compound; space group; method; remark; result
AgZnGaSe3; Cm; r2SCAN+rVV10; -; "κph,a (300 K, r2SCAN BTE) 1.65 W/(m K); κph(300 K) parallel to b from the Peierls–Boltzmann equation at the r²SCAN level 2.34 W/(m K); phonon thermal conductivity along the c axis at 300 K from r2SCAN Boltzmann transport calculations 1.47 W/(m K); thermal-conductivity-weighted median phonon mean free path at 300 K from r2SCAN BTE calculations 19.3 nm; average LTC at 300 K excluding isotope scattering, from r2SCAN Boltzmann transport calculations 1.86 W/(m K); four-phonon scattering rate of heat-carrying phonons normalized to their total rate at 300 K (Boltzmann equation, r2SCAN functional) 33.6 %"
Cd3MnTe4; Pmm2; r2SCAN meta-GGA; without scattering by spins; "κph,a (300 K, r2SCAN BTE) 5.14 W/(m K); κph(300 K) parallel to b from the Peierls–Boltzmann equation at the r²SCAN level 4.56 W/(m K); phonon thermal conductivity along the c axis at 300 K from r2SCAN Boltzmann transport calculations 4.68 W/(m K); average LTC at 300 K excluding isotope scattering, from r2SCAN Boltzmann transport calculations 4.85 W/(m K); r2SCAN Boltzmann-transport lattice thermal conductivity κl along the best-conducting direction at 300 K 5.14 W/(m K)"
cryolite (Na3AlF6); -; r2SCAN meta-GGA; -; "κph,a (300 K, r2SCAN BTE) 1.40 W/(m K); κph(300 K) parallel to b from the Peierls–Boltzmann equation at the r²SCAN level 1.54 W/(m K); phonon thermal conductivity along the c axis at 300 K from r2SCAN Boltzmann transport calculations 1.48 W/(m K); thermal-conductivity-weighted median phonon mean free path at 300 K from r2SCAN BTE calculations 9.0 nm; average LTC at 300 K excluding isotope scattering, from r2SCAN Boltzmann transport calculations 1.48 W/(m K); four-phonon scattering rate of heat-carrying phonons normalized to their total rate at 300 K (Boltzmann equation, r2SCAN functional) 26.8 %"
YZnPO; P4/nmm; r2SCAN meta-GGA; -; "κph,a (300 K, r2SCAN BTE) 9.65 W/(m K); κph(300 K) parallel to b from the Peierls–Boltzmann equation at the r²SCAN level 9.65 W/(m K); phonon thermal conductivity along the c axis at 300 K from r2SCAN Boltzmann transport calculations 4.19 W/(m K); thermal-conductivity-weighted median phonon mean free path at 300 K from r2SCAN BTE calculations 20.8 nm; average LTC at 300 K excluding isotope scattering, from r2SCAN Boltzmann transport calculations 7.94 W/(m K); four-phonon scattering rate of heat-carrying phonons normalized to their total rate at 300 K (Boltzmann equation, r2SCAN functional) 8.4 %"
Sr3SiO5; P4/ncc; r2SCAN meta-GGA; -; "κph,a (300 K, r2SCAN BTE) 1.93 W/(m K); κph(300 K) parallel to b from the Peierls–Boltzmann equation at the r²SCAN level 1.93 W/(m K); phonon thermal conductivity along the c axis at 300 K from r2SCAN Boltzmann transport calculations 1.54 W/(m K); thermal-conductivity-weighted median phonon mean free path at 300 K from r2SCAN BTE calculations 6.6 nm; average LTC at 300 K excluding isotope scattering, from r2SCAN Boltzmann transport calculations 1.82 W/(m K); four-phonon scattering rate of heat-carrying phonons normalized to their total rate at 300 K (Boltzmann equation, r2SCAN functional) 18.1 %"
TbBS3; Pna2_1; r2SCAN meta-GGA; -; "κph,a (300 K, r2SCAN BTE) 2.22 W/(m K); κph(300 K) parallel to b from the Peierls–Boltzmann equation at the r²SCAN level 1.74 W/(m K); phonon thermal conductivity along the c axis at 300 K from r2SCAN Boltzmann transport calculations 2.15 W/(m K); thermal-conductivity-weighted median phonon mean free path at 300 K from r2SCAN BTE calculations 37.6 nm; average LTC at 300 K excluding isotope scattering, from r2SCAN Boltzmann transport calculations 2.05 W/(m K); four-phonon scattering rate of heat-carrying phonons normalized to their total rate at 300 K (Boltzmann equation, r2SCAN functional) 5.0 %"
Hf3O3N2; Cmcm; r2SCAN meta-GGA; -; "κph,a (300 K, r2SCAN BTE) 16.48 W/(m K); κph(300 K) parallel to b from the Peierls–Boltzmann equation at the r²SCAN level 12.36 W/(m K); phonon thermal conductivity along the c axis at 300 K from r2SCAN Boltzmann transport calculations 17.56 W/(m K); thermal-conductivity-weighted median phonon mean free path at 300 K from r2SCAN BTE calculations 102.0 nm; average LTC at 300 K excluding isotope scattering, from r2SCAN Boltzmann transport calculations 15.53 W/(m K); four-phonon scattering rate of heat-carrying phonons normalized to their total rate at 300 K (Boltzmann equation, r2SCAN functional) 5.0 %"
DyWB4; Pbam; r2SCAN meta-GGA; -; "κph,a (300 K, r2SCAN BTE) 37.01 W/(m K); κph(300 K) parallel to b from the Peierls–Boltzmann equation at the r²SCAN level 32.86 W/(m K); phonon thermal conductivity along the c axis at 300 K from r2SCAN Boltzmann transport calculations 44.66 W/(m K); thermal-conductivity-weighted median phonon mean free path at 300 K from r2SCAN BTE calculations 244.6 nm; average LTC at 300 K excluding isotope scattering, from r2SCAN Boltzmann transport calculations 41.49 W/(m K); four-phonon scattering rate of heat-carrying phonons normalized to their total rate at 300 K (Boltzmann equation, r2SCAN functional) 2.2 %"